Computed values

Crystal & Space group & Method & Shortest Zr–X distance (X any atom) [Å] \\
\hline
hafnium zirconate & P2_1/c & DFT-PBEsol & 2.092 \\
monoclinic zirconium(IV) oxide & - & DFT-r2SCAN & 2.056 \\